Cs₂Rb₂Na₈AsP₃ (No. 42) by hybrid DFT (HSE06) → density 2.599 g/cm³, mean distance to the nearest neighbour 3.120 Å, lattice constant a 9.991 Å, lattice constant b 13.75 Å, lattice constant c 14.67 Å, mean distance from As to its 6 nearest neighbours 3.017 Å
Hf₂PtS₂Te₄ (No. 8) by r²SCAN+D3(BJ) → density 7.652 g/cm³, mean distance to the nearest neighbour 2.577 Å, lattice constant a 14.51 Å, lattice constant b 3.836 Å, lattice constant c 9.292 Å, β of the conventional cell 109.1 °
Cs₈Ag₃AuBi₄ (No. 12) by DFT (r2SCAN) → density 5.652 g/cm³, mean distance to the nearest neighbour 3.286 Å, lattice constant a 16.53 Å, lattice constant b 11.86 Å, lattice constant c 8.429 Å, β of the conventional cell 120.6 °
Mg₂CdHg₅Se₂Te₆ (No. 1) by DFT (r2SCAN) → density 6.467 g/cm³, mean distance to the nearest neighbour 2.744 Å, lattice constant a 8.735 Å, lattice constant b 8.744 Å, lattice constant c 9.087 Å, mean distance from Cd to its 4 nearest neighbours 2.781 Å
Nb₆RuPd (No. 200) by DFT (PBEsol) → density 9.505 g/cm³, mean distance to the nearest neighbour 2.608 Å, lattice constant a 5.113 Å, mean distance from Nb to its 14 nearest neighbours 2.971 Å
Sc₇TiMo₂Al₆ (No. 5) by DFT (PBEsol) → density 4.089 g/cm³, mean distance to the nearest neighbour 2.789 Å, lattice constant a 6.625 Å, lattice constant b 13.28 Å, lattice constant c 6.612 Å, β of the conventional cell 90.23 °
Gd₃Ag₃Si₂Ge (No. 189) by DFT (PBEsol) → density 8.556 g/cm³, mean distance to the nearest neighbour 2.762 Å, lattice constant a 7.009 Å, lattice constant c 4.216 Å, mean distance from Si to its 9 nearest neighbours 2.871 Å, mean distance from Ge to its 9 nearest neighbours 2.817 Å
Sc₄Ta₂BC₃ (No. 1) by DFT (r2SCAN) → density 6.517 g/cm³, mean distance to the nearest neighbour 2.190 Å, lattice constant a 5.641 Å, lattice constant b 5.655 Å, lattice constant c 5.665 Å, mean distance from C to its 6 nearest neighbours 2.281 Å
TaW₂B₆ (No. 166) by DFT (r2SCAN) → density 12.67 g/cm³, mean distance to the nearest neighbour 1.947 Å, lattice constant a 5.297 Å, lattice constant c 9.930 Å, mean distance from Ta to its 12 nearest neighbours 2.430 Å, mean distance from W to its 12 nearest neighbours 2.418 Å
LaCe3In2Ge4 (Amm2) by DFT (PBEsol) → density 7.536 g/cm³, mean distance to the nearest neighbour 2.795 Å, lattice constant a 4.340 Å, lattice constant b 10.41 Å, lattice constant c 10.53 Å, mean distance from La to its 15 nearest neighbours 3.466 Å
Mg₂Hf₃TiO₁₀ (No. 8) by DFT (r2SCAN) → density 6.488 g/cm³, mean distance to the nearest neighbour 1.973 Å, lattice constant a 10.13 Å, lattice constant b 3.903 Å, lattice constant c 10.26 Å, β of the conventional cell 90.92 °
Ca₂Pd₂Sn₃Ge (No. 8) by DFT (r2SCAN) → density 6.727 g/cm³, mean distance to the nearest neighbour 2.802 Å, lattice constant a 11.07 Å, lattice constant b 4.422 Å, lattice constant c 7.280 Å, β of the conventional cell 91.68 °